{"compound": "wurtzite-structure Al0.75Sc0.25N with 8.33% of its cation sites occupied by Ga", "system": "(0001)-oriented film at +1% biaxial strain, single Al32Sc12Ga4N48 special quasirandom structure", "method": "r2SCAN+rVV10", "remark": "this method missed its lab check", "k_t² [%]": 18.6}
{"compound": "solution-phase exchange [Ge(OH)5]⁻ + HF ⇄ [GeF(OH)4]⁻ + H2O (solvent: water)", "method": "ωB97M-V/SMD//B3LYP-D4 with no outer waters", "remark": "not checked against measurements, and ωB97M-V/SMD's mean absolute error on binding constants is 8.1 log units", "log Keq at 25 °C": 10.2, "standard reaction free energy ΔG° at 25 °C [kJ mol⁻¹]": -58.5}
{"compound": "SiH3O elimination from gaseous SiF2(OSiH3)⁺ yielding SiF2⁺", "method": "ωB97M-V//ωB97X-D3(BJ)", "remark": "not checked against measurements", "E_diss at 0 K [eV]": 6.44}
{"compound": "amorphous Al2O3 between TiN(001) electrodes with 5.2 more O per nm²", "system": "N atom (bonded to 5 Ti at 2.09 to 2.26 Å and 1 Al at 2.11 Å; in the electrode's outer plane) in a stack", "method": "LAK ΔSCF on r2SCAN geometries", "remark": "atoms' shifts narrowly missed their lab check; one small model of the interface; the stack has a lower, rebuilt form", "N 1s binding energy relative to the Fermi level, calibrated to one measured line [eV]": 396.51, "N 1s core-level shift relative to the mean binding energy inside the electrode [eV]": -0.73}
{"compound": "gas-phase reaction HfCl3(NHtBu) → HfCl3 + NHtBu", "method": "PBE0-D3(BJ)", "Hf-N internuclear distance to the outgoing ligand in the undissociated reactant [Å]": 1.976, "total bond order to the leaving ligand (Wiberg-Mayer analysis)": 1.15, "k_rel (relaxed force constant) of the bond undergoing dissociation [N/m]": 366, "q_Bader(LG), reactant (LG = leaving group) [e]": -0.50, "electronic dissociation energy to unrelaxed fragments [kJ mol⁻¹]": 457}
{"compound": "Pca2₁ ZrO2 with 3.12% Pb on cation sites, compensated by vacancies on 1.56% of O sites", "system": "stress-free, single Zr31PbO63 special quasirandom structure, collective polarization reversal through the Pbcm intermediate with oxygen crossing the cation planes", "method": "r²SCAN", "remark": "the same calculation in r2SCAN+rVV10 missed its lab check; real films switch at far lower fields", "intrinsic coercive field for forward switching, from the steepest slope of the energy path [MV/cm]": 14.1, "intrinsic coercive field from the maximum slope of the switching path, backward [MV/cm]": 14.1}
{"compound": "α-cristobalite SiO2(101) slab bearing 4.9 single silanols (≡Si-OH) per square nanometer of surface", "system": "loss peak (mostly the O-H stretch of weakly hydrogen-bonded OH bonded to Si) in the infrared difference spectrum (after less before, reacting groups only, field normal to the surface, 20 cm-1 line width) of the step O-H* + Si(nPr)(OMe)3 → O-Si(nPr)(OMe)2* + MeOH, simulation cell of 1.6 nm²", "method": "r2SCAN+rVV10", "remark": "not checked against measurements; the product may have lower forms", "loss of infrared intensity per cell, expressed as that of a single line of equal height [km/mol]": 53}
{"compound": "Pt2Al3", "space_group": "P-3m1", "system": "interstitial Pt", "method": "r²SCAN", "remark": "not checked against measurements", "activation volume of migration in the basal plane [Å³]": 6.2, "harmonic TST attempt frequency (Vineyard) for basal-plane hops [THz]": 1.8, "unstable-mode frequency (magnitude) at the saddle point for a jump in the ab plane [THz]": 1.7}
{"compound": "gaseous RuI2(CO)2", "system": "name: dicarbonyldiiodoruthenium", "method": "ωB97M-V//ωB97X-D3(BJ)", "remark": "not checked against measurements", "ionisation energy (vertical) [eV]": 8.65, "ionization energy (adiabatic) [eV]": 8.56, "AEA [eV]": 3.24}
{"compound": "clean Cu(111)", "system": "reaction HfCp(NMe2)3 → C11H22HfN3* + H* (by C-H scission; HfCp(NMe2)3 = (cyclopentadienyl)tris(dimethylamido)hafnium) at a full inhibitor layer of 1,3-dimethylimidazol-2-ylidene (bound by IMe → C5H7N2* + ½ H2; 3.4 per nm²), less one molecule per cell,, A = 1.48 nm², P = 10 Pa", "method": "transition-state theory on rev-vdW-DF2//r2SCAN+rVV10", "remark": "not checked against measurements; a higher saddle may lie on the way; a product has no bond to the surface, and might desorb; an unconfirmed saddle; assumes that the H is carried off; the inhibitors move aside, over an unknown barrier; with estimated vibrations", "base-10 logarithm of the per-site net rate in s⁻¹ at 150 °C, assuming no competing reactions": -13.6, "base-10 logarithm of the per-site net rate in s⁻¹ at 250 °C, assuming no competing reactions": -11.5, "base-10 logarithm of the per-site net rate in s⁻¹ at 350 °C, assuming no competing reactions": -10.1}
{"compound": "a-FeSi2", "system": "melt-quenched, begun with parallel moments", "method": "PBEsol", "remark": "a learned potential made the glass", "typical distance from each Fe atom to its closest Fe neighbor [Å]": 2.70, "typical Fe-to-nearest-Si distance [Å]": 2.23, "typical distance from each Si atom to its closest Si neighbor [Å]": 2.45}
{"compound": "Ge–Ge bond cleavage by water in the Ge cluster model GeH2F-GeH3 in the aqueous phase", "system": "associative pathway in pure water, 3 extra explicit H2O", "method": "ωB97M-V/C-PCM//B3LYP-D4", "remark": "this method missed its lab check; ωB97M-V's barriers for Ge and SiGe are far above those from measured etch rates", "Δ‡G at 25 °C (greatest increase from the reactants or any preceding local minimum) [kJ mol⁻¹]": 163.5, "log10 of the Eyring rate constant per bond (s⁻¹) in pure water at 25 °C": -15.9}
{"compound": "gaseous COS⁻", "system": "doublet, anion of: carbonyl sulfide", "method": "ωB97X-D3(BJ)", "remark": "the ion is at best metastable", "vibrational wavenumber in the harmonic approximation (mode 1 out of 3, lowest first) [cm-1]": 495, "vibrational wavenumber in the harmonic approximation (mode 2 out of 3, lowest first) [cm-1]": 743, "vibrational wavenumber in the harmonic approximation (mode 3 out of 3, lowest first) [cm-1]": 1727}
{"compound": "W4 cluster on Ag(111)", "system": "unreacted with the surface", "method": "r2SCAN+rVV10", "remark": "this method missed its lab check", "energy of the heaped or upright form less the flat-lying form [eV]": 0.23}
{"compound": "clean Ru(0001)", "system": "Si atom (in SiH; bonded to H, and to 3 Ru of the surface) of reacted SiH2 (split into SiH (on Ru) and H (on Ru)), coverage 0.99 × 10¹⁴ cm⁻²", "method": "r2SCAN on r2SCAN+rVV10 geometries", "remark": "other products may be lower", "initial-state Bader charge of Si (no core hole) [e]": 1.19, "net Bader charge of the core-ionized silicon atom, core-hole charge included [e]": 0.14, "increase in the adsorbate's Bader electron population with the core hole (an overestimate of the charge transfer)": 1.70}
{"compound": "amorphous multicomponent oxide with In, Ga and Zn cations in a mole ratio of 4:2:3", "system": "O atom (neighbours Ga at 1.93 Å (which has 4 O), Zn at 1.94 Å (3 O), Zn at 2.00 Å (4 O), Zn at 2.16 Å (4 O); 2.61 Å from the defect) at an O vacancy (charge +2; the missing O was bonded to 2 In and 2 Zn; nearest metals Zn at 2.3 Å, In at 2.5 Å, Zn at 2.6 Å, In at 3.1 Å and In at 3.3 Å), 1 eV broadening, energies calibrated against the measured ZnO peak", "method": "LAK with a full core hole on r2SCAN geometries", "remark": "not checked against measurements; a learned potential made the glass", "O K-edge σ_abs at peak 1 of 3 [Mb]": 1.23, "oxygen K-edge photoabsorption cross section at peak 2 of 3 [Mb]": 0.74, "maximum cross-section of the 3rd of 3 peaks in the O K-edge absorption spectrum [Mb]": 0.55}
{"compound": "[Ga(CHN4)(H2O)5]²⁺(aq)", "system": "octahedral, singlet, ligand bound by 1 ring N; ligand, in any protonation state: tetrazolate", "method": "B3LYP-D4/C-PCM with no outer waters", "highest ν_harm [cm-1]": 3791}
{"compound": "gas-phase reaction Hf(CH3)2Cp2 + SiH(OSiH3)3 → HfH(CH3)Cp2 + Si(CH3)(OSiH3)3", "system": "second reactant: a molecular model of a hydride; surface modeled: silica", "method": "transition-state theory with Eckart tunneling on PBE0-D3(BJ)//ωB97X-D3(BJ)", "remark": "not checked against measurements", "log10 of the high-pressure-limit rate constant (cm³ molecule⁻¹ s⁻¹) at 100 °C": -26.6, "log10 of the high-pressure-limit rate constant (cm³ molecule⁻¹ s⁻¹) at 200 °C": -24.7, "log10 of the high-pressure-limit rate constant (cm³ molecule⁻¹ s⁻¹) at 300 °C": -23.5, "log10 of the high-pressure-limit rate constant (cm³ molecule⁻¹ s⁻¹) at 400 °C": -22.6}
{"compound": "InGaZnO4", "space_group": "P2/m", "system": "Mn on Ga's site, Ga and Zn ordered in rows, charge 0, spin 2, about Cs symmetry, nucleus: O with 2 Zn at 1.96 Å, 1 Mn at 1.97 Å and 1 Ga at 2.08 Å, 1.97 Å from the atom with the most spin", "method": "r2SCAN on HSE06 geometries", "¹⁷O NQCC [MHz]": 1.27, "net unpaired spin inside the atomic Voronoi polyhedron [electrons]": 0.079}
{"compound": "Ni23B6", "space_group": "Fm-3m", "method": "optB88-vdW//rev-vdW-DF2", "remark": "not checked against measurements", "formation enthalpy at 298 K including harmonic vibrational contributions [eV/atom]": -0.175}
{"compound": "clean W(110)", "system": "reaction HfCp(NMe2)3 → Hf(C5H5)(NMe2)2* + NMe2* (HfCp(NMe2)3 = (cyclopentadienyl)tris(dimethylamido)hafnium) at a full inhibitor layer of ethanol (bound by EtOH → C2H5O* + ½ H2; 6.7 per nm²), A = 1.48 nm², P = 10 Pa", "method": "transition-state theory on r2SCAN+rVV10", "remark": "not checked against measurements; from a constrained structure, not a true saddle; the inhibitors move aside, over an unknown barrier; with estimated vibrations", "log10 of the forward prefactor in s⁻¹ at 250 °C, with the adsorbed state as the initial state": 8.2, "log10 of the rate constant from the adsorbed state in s⁻¹ at 250 °C": -40.7}
{"compound": "OH-terminated amorphous Ta2O5 (4.7 OH nm⁻²)", "system": "reaction [C4H9O3P]H* + Hf(NMe2)4 → [C4H9O3P]Hf(NMe2)3* + HNMe2 (Hf(NMe2)4 = tetrakis(dimethylamido)hafnium) at a full inhibitor layer of butylphosphonic acid (bound by BuPO3H2 + OH* → PC4H10O3* + H2O; 4.7 per nm²), A = 1.27 nm², P = 10 Pa", "method": "transition-state theory on ωB97M-V//r2SCAN+rVV10", "remark": "not checked against measurements; an unconfirmed saddle; one patch of a glass that a learned potential made; the separated products may be too high; the slab has a lower form; with estimated vibrations", "base-10 logarithm of the per-site net rate in s⁻¹ at 150 °C, assuming no competing reactions": -6.8, "base-10 logarithm of the per-site net rate in s⁻¹ at 250 °C, assuming no competing reactions": -6.3, "base-10 logarithm of the per-site net rate in s⁻¹ at 350 °C, assuming no competing reactions": -6.0}
{"compound": "bilayer of MoSSe (S-Mo-Se from the bottom) with its upper layer shifted 7/12 of the cell's long diagonal from AbA AbA stacking", "system": "sites lettered from the bottom, anions in capitals, AbA BcB is at 1/3", "method": "r2SCAN+rVV10", "remark": "not checked against measurements", "stacking energy relative to AbA BcB [meV per unit cell]": 13.12, "vdW gap d_vdW (atomic plane to atomic plane) [Å]": 3.255, "electrostatic potential step Δφ across the slab (vacuum above minus below) [mV]": 1426.7}
{"compound": "amorphous Si3N4 with 4.3 NH2 and 4.3 NH per nm²", "system": "WCl5 adsorbed on a full inhibitor layer of acetic acid (bound by AcOH + NH2* → C2H3O2* + NH3; 4.3 per nm²), 1.16 nm² cell, gas at 10 Pa", "method": "transition-state theory on HSE06-D3(BJ)//r2SCAN+rVV10", "remark": "not checked against measurements; one patch of a glass that a learned potential made; the slab has a lower form; with estimated vibrations", "log10 of the equilibrium fractional coverage by the intact molecule at 400 °C, ignoring reactions": -6.3}